First-principles data

ordered MgSe$_{0.5}$S$_{0.5}$ [No. 156], superlattice period 3 + 3 by DFT-PBEsol => volume per atom 24.3 Å^3/atom
Ba2RuZnN [P4/mmm] by HISS+SOC => computed energy gap 0.00 eV
MoPtAl$_{2}$ [No. 123] by PBEsol+DMFT => highest long-lived on-site d-electron moment in the paramagnetic (PM) phase 0.424 μ_B, largest unscreened (instantaneous) d-shell local moment 1.797 μ_B, mass enhancement factor 1.338
In$_{3}$AlP$_{3}$Sb [No. 160] by vdW-DF2 => lowest ω$_{opt}$(Γ) (< 0 if imaginary) 33.11 1/cm
WGeSi [No. 107] by DFT-PBEsol => E$_{f}$ -0.22 eV atom⁻¹
AgAuCuNbTe4 [P222] by DFT-PBEsol => lowest ω$_{opt}$(Γ) (< 0 if imaginary) 41.25 1/cm
Y$_{7}$ScO$_{4}$ [No. 5] by DFT-HSE06 => volume per atom 19.6 Å^3/atom
In$_{4}$AlAsN$_{2}$Sb$_{2}$ [No. 8] by PET-OMat-S (machine-learned potential) => Θ$_{D}$ (elastic) 244.0 K
IrSnTe4 [C2/m], +4.5% uniaxial strain along [001] by DFT-PBEsol => density of electronic states g(E) within roughly 0.2 eV on either side of the Fermi level 0.438 states/eV per atom, strain energy 13.57 meV atom⁻¹, uniaxial stress (tension positive) 3.450 GPa
ScMoN$_{3}$ [No. 40] by DFT-r2SCAN => lowest ω$_{opt}$(Γ) (< 0 if imaginary) 104.2 1/cm
tungsten digermanide [No. 139] by HISS+SOC => volume per atom 14.7 Å^3/atom
CrFeNi3Pd [No. 160] by PET-OMat-S (machine-learned potential) (remark: not the ground state) => arithmetic mean of the Voigt and Reuss shear moduli 72.08 GPa, Young's modulus E in the Hill approximation 186.9 GPa, ω$_{max}$(Γ) of the simulation cell 397.6 1/cm, mixing energy relative to CrPdNi$_{4}$ and CrPdFe$_{4}$ in the F$\bar{4}$3m structure -4.697 meV atom⁻¹, Poisson's ratio (Voigt–Reuss–Hill average) 0.296, longitudinal wave velocity of the polycrystalline aggregate 5.340 km/s
Sc$_{4}$InAl$_{3}$N$_{8}$ [No. 160] by DFT-r2SCAN => E$_{f}$ -1.53 eV atom⁻¹
ordered CaS$_{0.5}$Se$_{0.5}$ [No. 123], (001)-plane biaxial strain: -1.5% by r2SCAN0 => computed energy gap 4.11 eV
LiMg2NTe [P4/mmm] by PET-OMAD-S (machine-learned potential) => E$_{f}$ -0.83 eV atom⁻¹
MoSi$_{2}$C$_{3}$ [No. 156] by DFT-PBEsol (remark: without LO-TO splitting) => highest-frequency Γ mode without LO–TO splitting 790 1/cm
ZrVSi [No. 129] by optB86b-vdW (remark: doubtful: it includes the strain energy of another functional's geometry) => E$_{f}$ -0.76 eV atom⁻¹
ordered YTe$_{0.5}$Se$_{1.5}$ [No. 115] by DFT (LDA) (remark: without LO-TO splitting) => highest-frequency Γ mode without LO–TO splitting 215 1/cm
NaLiPd$_{3}$O$_{4}$ [No. 44] by DFT (LDA) => directional harmonic mean hole mass ⟨1/m$_{h}$*⟩⁻¹ 0.626 m_e
Ir$_{2}$Ni [No. 164], -2% [11$\bar{2}$0] uniaxial strain by PBEsol+DMFT => highest long-lived on-site d-electron moment in the paramagnetic (PM) phase 0.149 μ_B, largest unscreened (instantaneous) d-shell local moment 1.042 μ_B, mass enhancement factor 1.280
MgHgGe2As3P [P1] by MGGAC => m$_{e}$* 0.11 m_e
MgHfAu$_{4}$Zn$_{2}$ [No. 123] by MACE-MPA-0 (machine-learned potential) => volume per atom 17.5 Å^3/atom
ordered Sc$_{0.75}$Ga$_{0.25}$N [No. 65], (010)-plane biaxial strain: -1% by DFT-PBEsol (remark: without LO-TO splitting) => highest-frequency Γ mode without LO–TO splitting 678 1/cm
Cd3GeI8 [R-3m], -0.5% biaxial strain in the (0001) plane by rVV10 => strain energy 0.268 meV atom⁻¹, average in-plane stress (σ$_{xx}$ + σ$_{yy}$)/2 (tensile > 0) -0.235 GPa
GaSBr [No. 12] by vdW-DF-C09 => computed energy gap 1.96 eV
MgHgCd$_{2}$Te$_{4}$ [No. 8] by DFT-HSE06 => volume per atom 35.0 Å^3/atom
cadmium(II) oxide [No. 186] by SCAN (remark: doubtful: the gap is so narrow that the bands may be crossed or inverted) => computed energy gap 0.02 eV [lab value: CdO (Fm-3m): optical gap 2.1 eV (mostly optical gaps, may exceed electronic gap)]
HfZrGe$_{2}$O$_{8}$ [No. 8], P = 5 GPa by r2SCANh+SOC => computed energy gap 5.55 eV
Sn$_{2}$GeC$_{5}$ [No. 6] by PET-MAD-S 1.6 (machine-learned potential) => E$_{f}$ 1.06 eV atom⁻¹
Sn4Se5S3 [Cm] by DFT-PBEsol => arithmetic mean of the Voigt and Reuss shear moduli 23.23 GPa, Young's modulus E in the Hill approximation 57.64 GPa, ω$_{max}$(Γ) of the simulation cell 295.4 1/cm, mixing energy relative to SnS$_{2}$ and SnSe$_{2}$ in the Fd$\bar{3}$m structure 3.451 meV atom⁻¹, Poisson's ratio (Voigt–Reuss–Hill average) 0.240, longitudinal wave velocity of the polycrystalline aggregate 3.580 km/s
Ta$_{4}$ON [No. 119] by SevenNet-l3i5 (machine-learned potential) => lowest ω$_{opt}$(Γ) (< 0 if imaginary) -51.91 1/cm
HfNbCu [No. 129], same cell size and shape as HfMoCu by DFT-HSE06 => lowest ω$_{opt}$(Γ) (< 0 if imaginary) 64.71 1/cm